{"compound": "O vacancy near the interface of SiO2 on Si3N4 (model 2)", "system": "1.3 Å into the amorphous SiO2 from interface 1, at a site bonded to 2 Si", "method": "TASK", "remark": "one site in one model; shallow levels aren't counted; includes a wider rearrangement of the stack", "energetically favored charge state with the Fermi level at the top of the valence band of amorphous Si3N4 [e]": 0.00, "defect charge state with the Fermi level at the conduction band edge of amorphous Si3N4 [e]": -2}